Simulation summary

tin-doped germanium (Fd-3m) with a substitutional dopant concentration of 8.1×10²⁰ cm⁻³ (1.85 at.%), neutral dopants in a periodic supercell, undoped r2SCAN lattice parameters / r²SCAN (remark: not checked against measurements) / calculated change in the band gap from the dopants' lattice strain alone: -0.031 eV
gallium dangling bond back-bonded to three arsenic atoms near the interface of HfO$_{2}$ with the (110) surface of GaAs, 0.9 Å into GaAs from interface 2, bottom GaAs (110) face / HfO$_{2}$ / HSE (remark: one site in one model; shallow levels aren't counted) / stable charge with the Fermi level at the VBM of GaAs: 1 e / stable charge with the Fermi level at the CBM of GaAs: -1 e
Sc(OH)F(H$_{2}$O)-OSc(OH)$_{2}$(H$_{2}$O) cluster model of Sc$_{2}$O$_{3}$ in the second intermediate state of scandium–oxygen bond scission by HF$_{2}$⁻ in water, 3 further explicit waters, etchant at 1 mol/L, a path on which the metal first binds the new group; at this point: with the bond whole and a new group other than water on the metal / B3LYP-D4/C-PCM / Sc-O distance (bond to the leaving group): 2.147 Å
monoclinic HfO$_{2}$, diffusion of interstitial Ru, path: the lowest for long-range travel within one plane, charge +1 / HSE (remark: the supercell may bias an open shell's anisotropy; not checked against measurements) / lowest principal value of the saddle's elastic dipole less the ground state's orientation average (positive if it expands the crystal): -4.3 eV / middle principal value of the saddle's elastic dipole less the ground state's orientation average (positive if it expands the crystal): 13.3 eV / highest principal value of the saddle's elastic dipole less the ground state's orientation average (positive if it expands the crystal): 27.8 eV
shorted MIM capacitor with a wurtzite Al$_{0.67}$Sc$_{0.33}$N(0001) dielectric and Mo(110) electrodes, 8 cation planes thick, ordered alloy with zigzag chains of the rarer cation, bcc Mo strained to fit the film, abrupt single-domain model, with 1 N added for each outermost cation at its top interface, polarized away from the top interface / RPBE on r2SCAN+rVV10 geometries (remark: not checked against measurements; an electrode reconstructed) / shift of the top interface's electron barrier from the stoichiometric interface's: 1.00 eV
the reaction OSiO* → SiO* + O* on Al-terminated γ-TiAl(110) / harmonic transition-state theory on optB88-vdW//rev-vdW-DF2 (remark: the same calculation in rev-vdW-DF2 missed its lab check on barriers) / log10 of the forward rate constant in s⁻¹ (200 °C): 9.4 / log10 of the forward rate constant in s⁻¹ (300 °C): 10.0 / log10 of the forward rate constant in s⁻¹ (400 °C): 10.5 / log10 of the backward rate constant in s⁻¹ (300 °C, per site at unit coverages): 6.1
gaseous AlMe2(OPh), name: dimethyl(phenoxo)aluminium / ωB97X-D3(BJ) / Al-C distance (center to ligand): 1.944 Å / Al-O distance: 1.716 Å / C-Al-C angle: 126 degrees / smallest C-Al-O angle: 115 degrees / largest C-Al-O angle: 119 degrees
dissociation of adsorbed SiCl$_{3}$CH$_{3}$ into adsorbed SiCl$_{2}$CH$_{3}$ and adsorbed Cl on the Si-terminated (021) surface of C49-TiSi$_{2}$ (indexed with a < c < b) / RPBE//rev-vdW-DF2 (remark: the reactant is unbound in this method, so this means little) / activation barrier from the adsorbed reactant: 1.29 eV
RhH(PF$_{3}$) adsorbed on the Rh(111) surface / optB88-vdW//rev-vdW-DF2 (remark: the same calculation in rev-vdW-DF2 missed its lab check; a ligand is bound by another atom than usual) / formation energy (against Rh(s), HF(g), PH3(g) and H2(g)): -2.47 eV
non-crystalline In–Ga–Zn oxide with [In]:[Ga]:[Zn] = 1:3:2, O atom (neighbours Ga at 1.88 Å (which has 4 O), Ga at 1.90 Å (4 O), Ga at 1.99 Å (5 O); 3.3 Å from the defect) at an O vacancy (charge +2; the missing O was bonded to 1 In, 1 Ga and 1 Zn; nearest metals Zn at 2.4 Å, In at 2.5 Å, Ga at 2.8 Å, Zn at 3.1 Å and Zn at 3.3 Å) / HSE06 on r2SCAN geometries (remark: such values missed their lab check; a learned potential made the glass) / quadrupole coupling C_Q of ¹⁷O: 4.50 MHz / field-gradient asymmetry η: 0.27
the second transition state in the aqueous cleavage of the Ga-O bond of GaF2(H2O)-OGa(OH)2(H2O) (a cluster model of Ga2O3) by HF2⁻, 3 further explicit waters, etchant at 1 mol/L, a path on which the metal first binds the new group; at this point: Ga-F forms / B3LYP-D4/C-PCM / Ga-O distance (bond to the leaving group): 1.939 Å / magnitude of the imaginary frequency: 45 cm-1 / Ga-F distance (forming bond): 3.348 Å / angle between the forming bond and the bond to the leaving group: 71 degrees
anatase cell of 16 TiO$_{2}$ units with beryllium replacing 1 of the titanium atoms and 2 H in the interstices, lowest-energy configuration found, zero stress, space group P1 / r2SCAN+rVV10 (remark: not checked against measurements) / share of O in the valence band edge: 0.96 / share of Ti in the conduction band edge: 0.97
porous organosilicate glass (SiCOH) with two methyl groups to three Si (modelled as Si27C18O45H54), reaction Si-CH3 + NH3 → Si-NH2 + CH4 of one molecule with one Si-CH3 bond, at one 1.83 Å bond picked as typical, with the attacked Si bonded to 3 O and 1 C, and the leaving C to 3 H and 1 Si at angles of 110°, 110° and 112° to the bond / PBE0-D3(BJ) on r2SCAN+rVV10 geometries (remark: not checked against measurements; the glass is a bond-switching model) / energy of the molecule beside the bond before it reacts (relative to the free gas and the empty glass): -0.34 eV
nucleophilic cleavage by F⁻ of the Si–N bond in the Si(NH$_{2}$)$_{3}$-NHSi(NH$_{2}$)$_{3}$ cluster model of Si3N4 in aqueous media, associative attack at 1 molar etchant, with 3 more water molecules included explicitly / PBE0-D3(BJ)/SMD//B3LYP-D4 (remark: this method missed its lab check; the change with temperature is unreliable; ωB97M-V's Si-N barriers are far below those from measured etch rates) / log10 of the Eyring rate per bond in s⁻¹ (80 °C, 1 mol/L of etchant): 0.4
α-Al$_{2}$O$_{3}$ (#167), O vacancy adjacent to a Cl dopant on an O site (VO–ClO), minimum-energy configuration at every charge state / DD-r2SCAN (remark: not checked against measurements) / relaxation volume (charge 0): 13.6 Å³
Si, Bi substitutional (BiSi) / DD-RSH-CAM (remark: a further charge may be stable; this method missed its lab check) / highest stable charge: 1 e / lowest stable charge: 0.00 e
wurtzite GaN with Mg on 16.7% of the cation sites and Ta on 8.33% of the cation sites, stress-free, one quasi-random Ga36Mg8Ta4N48 cell / r2SCAN+rVV10 (remark: not checked against measurements) / lattice constant a: 3.232 Å / lattice constant c: 5.204 Å
gas-phase dissociative electron attachment e⁻ + RuCp(SiH3)(CO) → RuCp(SiH3)⁻ + CO / ωB97M-V//ωB97X-D3(BJ) (remark: not checked against measurements; far from the other functionals; a ground state's spin is unsure) / thermochemical threshold energy at 0 K: 1.53 eV
InP, Ru dopant on an In site (RuIn), q = +1 / r²SCAN / distance from Ru to P (the 4 nearest P): 2.29 Å / stretching force constant between Ru and P (the 4 nearest P): 8.7 eV/Å²
AlB2-type ScB$_{2}$, cell and coordinates from the r²SCAN meta-GGA / LAK + Boltzmann transport with a constant mean free path (remark: the same calculation in r2SCAN missed its lab check; a component's sign depends on the scattering that is assumed) / ordinary weak-field Hall coefficient at 295 K (negative if electron-like) (field along a): 0.352 ×10⁻¹⁰ m³/C / ordinary weak-field Hall coefficient at 295 K (negative if electron-like) (field along c): -0.671 ×10⁻¹⁰ m³/C / ordinary weak-field Hall coefficient at 295 K (negative if electron-like) (averaged over directions): 0.011 ×10⁻¹⁰ m³/C
free-standing (110) slab of tetragonal (P42/nmc) Hf$_{0.5}$Zr$_{0.5}$O$_{2}$ with 6 cation layers, Miller indices referred to a 3.6 × 3.6 × 5.2 Å cell, alternating Hf and Zr planes, 1 HCl adsorbed per 26 Å² cell on each surface / PBEsol on r2SCAN+rVV10 geometries (remark: not checked against measurements; it may have no barrier to the lower form; sensitive to the arrangement of H; only metastable) / magnitude of the difference between its faces' vacuum levels: 0.01 eV
gas-phase dissociation HfEtCl⁺ (rearranged) → HfEt + Cl⁺ / ωB97M-V//ωB97X-D3(BJ) (remark: not checked against measurements) / dissociation energy at 0 K: 11.59 eV
a Si dangling bond (backed by two Ge and one O) near the interface of HfO2/SiO2 on Si0.75Ge0.25(001) strained to Si, 0.4 Å into the Si0.75Ge0.25 from interface 4, the lower (001) face of Si0.75Ge0.25 against SiO2, total charge +1, reaction: Si-H + H on an anion → bare Si + H2 / HISS + transition-state theory with a kT/h prefactor (remark: one path at one site in one model; the same calculation in HSE06 missed its lab check) / log10 of the zero-point-corrected reverse rate per second (at 125 °C): 4.8 / log10 of the zero-point-corrected reverse rate per second (at 400 °C): 8.4
cleavage of adsorbed SiIOCH(CH$_{2}$N(CH$_{3}$)$_{2}$)(CH$_{3}$) into surface-bound 1-dimethylamino-2-propoxide and SiI fragments on Ni/Si-terminated NiSi(111), dmap: 1-dimethylamino-2-propoxide / optB88-vdW//rev-vdW-DF2 (remark: not checked against measurements) / reaction energy (each species adsorbed separately): -0.86 eV
neutral Ru atom interacting with a neutral Ag atom in vacuum, spin-polarized (unrestricted), lowest state found / scalar-relativistic PBE0 (remark: unlike r2SCAN's) / net number of unpaired spins (1.5 Å apart): 1 / net number of unpaired spins (1.6 Å apart): 1
Al5Mo (R-3c), Cl on Al's site, the 12c Al site / r²SCAN / relaxation volume (192-site supercell): 8.2 Å³ / distance from the defect atom to the nearest Al atom: 2.37 Å / displacement of the Cl defect atom from the center of its site: 0.62 Å
MoO$_{2}$Br$_{2}$···C$_{6}$H$_{5}$OH reactant complex on the gas-phase pathway to MoO$_{2}$(OC$_{6}$H$_{5}$)Br + HBr, singlet; second reactant: a molecular model of a phenolic hydroxyl; surface modeled: an oxidised carbon mask, or a resist / ωB97X-D3(BJ) / Mo-Br distance (bond that the reaction breaks): 2.44 Å / Mo-Br Mayer bond order (bond that the reaction breaks): 0.94 / H-O distance (bond that the reaction breaks): 0.97 Å / H-O Mayer bond order (bond that the reaction breaks): 0.93 / Mo-O distance (bond that the reaction forms): 2.50 Å / Mo-O Mayer bond order (bond that the reaction forms): 0.16
GaAs, C dopant on a Ga site (CGa), defect charge +1, conc. 1E20 cm-3, temp. 300 K, relaxation-time approx., w/o free-carrier scattering / HSE06 (partly with r2SCAN force constants) + T-matrix and Boltzmann transport (remark: the same calculation in r2SCAN missed its lab check on dopants that give free carriers; the defect's scattering is probably a little low) / phonon frequency (below which 50% of the heat is carried): 1.5 THz / phonon mean free path (below which 50% of the heat is carried): 300 nm
product complex of the gas-phase ligand exchange Ni(acac)2 + AlH3 → NiH(acac) + AlH2(acac), triplet; acac: acetylacetonate / PW6B95-D3(BJ)//ωB97X-D3(BJ) (remark: not checked against measurements; a ground state's spin is unsure) / enthalpy at 298 K relative to the separated reactants: -180.8 kJ/mol
the product complex of the gas-phase abstraction InF3 + H → InF2 + HF, doublet / PBE0-D3(BJ)//ωB97X-D3(BJ) (remark: not checked against measurements) / enthalpy at 298 K relative to the separated reactants: -192.3 kJ/mol
a-InGaZnO$_{4}$ (cooling rate 270 K/ps), O atom (neighbours Zn at 1.91 Å (which has 4 O), Zn at 1.95 Å (3 O), Zn at 2.05 Å (4 O), In at 2.23 Å (5 O); 2.68 Å from the defect) at an O vacancy (charge 0; the missing O was bonded to 2 In, 1 Ga and 1 Zn; nearest metals Ga at 1.6 Å, In at 1.9 Å, Zn at 2.0 Å, In at 2.3 Å and In at 3.6 Å) / HSE06 ΔSCF on r2SCAN geometries (remark: not checked against measurements; a learned potential made the glass) / core-level O 1s binding-energy shift (relative to its element's mean in the defect-free film): 0.33 eV
YPd (Cmcm), r2SCAN structure, axes a < c < b / GGA-PBEsol / product ρλ of resistivity and mean free path (constant mean free path, along a): 12.4 ×10⁻¹⁶ Ω m² / product ρλ of resistivity and mean free path (constant mean free path, along b): 22.3 ×10⁻¹⁶ Ω m² / product ρλ of resistivity and mean free path (constant mean free path, along c): 8.71 ×10⁻¹⁶ Ω m² / product ρλ of resistivity and mean free path (constant mean free path, from the conductivity's mean over directions): 12.5 ×10⁻¹⁶ Ω m²